DFT results

* NaAgAs2Te4 (R-3m): r2SCAN+rVV10 formation energy -0.20 eV/atom
* InSCl (P2_1/m): vdW-DF3-opt2 magnetic moment 0.00 μB/atom
* ZrAsS (P4/nmm), wavelength: 633, thickness: 10: PBE, from the optical spectrum plasma energy of the free electrons 5.07 eV
* MgPtSe (F-43m): DFT (r2SCAN) volume 19.2 Å³/atom
* Hg3W7P2S12 (P-6): hybrid DFT (HSE06) formation energy -0.70 eV/atom
* thortveitite-type Ca2As2O7 (C2/m): hybrid DFT (HSE06) calculated band gap 5.71 eV
* ordered Ga0.2Al0.8As (Imm2): r2SCAN+rVV10 change of the mean refractive index with pressure -11.11 10⁻³ per GPa, largest stress-optic coefficient 16.7 per TPa, largest acousto-optic figure of merit for longitudinal sound 16.51 10⁻¹⁵ s³/kg, largest Brillouin figure n⁷p²/ρv 154.6 10⁻⁹ m² s/kg
* NaPtGa (Pnma): r2SCAN, from the optical spectrum plasma energy of the free electrons 4.49 eV
* BaAg2S2 (P-3m1): hybrid DFT (HSE06) calculated least direct gap 2.01 eV
* Rb2P3 (Fmmm): r2SCAN+rVV10 density 2.81 g/cm³, energy above competing phases -46 meV/atom, cohesive energy 3.03 eV/atom
* Ni3RuAl4 (Im-3m): DFT (r2SCAN) formation energy -0.71 eV/atom
* PdAuAl4 (I4_1/amd): DFT (r2SCAN) width of the clear window above the lowest plasmon 0.00 eV, width of the hyperbolic range of photon energy 0.00 eV, chroma C* 61, lightness L* 89, redness a* -1, yellowness b* 60
* Cs2LiScI6 (P-3m1): r2SCAN+rVV10 volume 39.7 Å³/atom
* Ca2SbI (R-3m): DD-r2SCANH with spin-orbit coupling calculated band gap 1.99 eV
* Sn2AsSe (R-3m): DFT (r2SCAN) magnetic moment 0.00 μB/atom
* KAlTiO4 (Pna21): DFT (r2SCAN) magnetic moment 0.00 μB/atom